Cd$_{3}$Ga$_{4}$InZn$_{4}$ in I4mm by HSE06 (remark: doubtful: it includes the strain energy of another functional's geometry) => mixing enthalpy with respect to P4/nmm ZnInGa and P4/nmm ZnCdGa 0.681 meV atom⁻¹